{"formula": "Mg6PtAg2 intermetallic", "sg": "P-3m1", "case": "(10-11) slab, 11.0 Å film", "xc": "r²SCAN", "work function [eV]": 3.33}
{"formula": "Ca5Mg4Y", "sg": "P4/mmm", "case": "neutral Ca-on-Mg antisite (site 1 of 2), 40-atom cell, from the pure elements", "xc": "PBEsol", "formation energy [eV]": 0.40}
{"formula": "W2TiVO8 (tungsten titanium vanadium oxide)", "sg": "Imm2", "case": "(010) slab, 10.1 Å film", "xc": "PBEsol", "remark": "doubtful", "surface energy [J/m2]": 1.01}
{"formula": "CsMnBiCl6 (cesium manganese bismuth chloride)", "sg": "P312", "case": "neutral Va_Cl defect, 27-atom cell, from the pure elements", "xc": "MACE-MPA-0 (machine-learned potential)", "formation energy [eV]": 2.39}
{"formula": "KLaS2", "sg": "R-3m", "case": "(11-20) surface, 12.7 Å film", "xc": "PBEsol+D3(BJ)", "remark": "doubtful: it includes the strain energy of another functional's geometry", "surface energy [J/m2]": 0.92}
{"formula": "FeLuNO(110) surface", "sg": "P4/mmm", "case": "9.2 Å film", "xc": "PBEsol", "density of states within about 0.2 eV of the Fermi level [states/eV per atom]": 0.538, "spin polarisation near the Fermi level [%]": -71.17, "largest spin moment on one atom [μB]": 3.380}
{"formula": "Y2ScAu intermetallic", "sg": "Imm2", "case": "(100) slab, 10.7 Å film", "xc": "v2-sregTM", "work function [eV]": 3.29}
{"formula": "Sc3C2 (scandium carbide)", "sg": "R-3c", "case": "Lu_Sc defect, 1 in 18", "xc": "HSE06", "remark": "doubtful: the cells may differ in a second way, such as a distortion that only some of them made, so their differences needn't come from the stated change", "density of states within about 0.4 eV of the Fermi level [states/eV per atom]": 0.427}